Simulation summary

When Ir(111) on CaSnO3(001) (orthorhombic perovskite structure) is calculated with r²SCAN+rVV10 with HSE06 band edges, the E_c − E_F at the interface is 1.22 eV.